Calculated properties

(101) face of alpha-cristobalite SiO2 carrying 4.9 hydroxyls per square nanometre as single silanols, C atom (in C10H23MoN3; bonded to 2 H and N) of the adsorbed product of the step O-Mo(NtBu)2(NMe2)* + O → O-Mo(NtBu)2(NMeCH2)* + OH (earlier: Mo(NtBu)2(NMe2)2 binds at O-H and loses NMe2 as HNMe2), areal coverage of 0.61 per square nanometer | HSE06 ΔSCF on r2SCAN+rVV10 geometries (remark: not checked against measurements; the product may have lower forms; less sure, as electrons probably drifted into a level that the hole pulls down) | core-level C 1s binding-energy shift (relative to C bonded to 3 H and N in gaseous Mo(NtBu)2(NMe2)2): 0.01 eV
Ru(0001) with one hcp-bound O atom per four top-layer Ru atoms (2×2 periodicity), C atom (bonded to 2 H, N and C; C-N 1.41 Å, C-C 1.52 Å) of intact adsorbed trimethyl(pyrrolidino)silane, areal coverage of 0.99 per square nanometer | RPBE ΔSCF on r2SCAN+rVV10 geometries (remark: not checked against measurements) | core-level C 1s binding-energy shift (relative to C bonded to 2 H, N and C in gaseous SiMe3(NC4H8), after adding the adsorbate-free surface's work function): -0.84 eV